formula & case & theory & remark & solution energy (against bulk Co) [eV] & solution energy (against a free Co atom) [eV] \\
\hline
interstitial Co in amorphous SrTiO₃ & charge +3, Fermi level at mid-gap, mean over cells' lowest sites & r²SCAN & not checked against measurements; a learned potential made the glass & 0.86 & -3.77 \\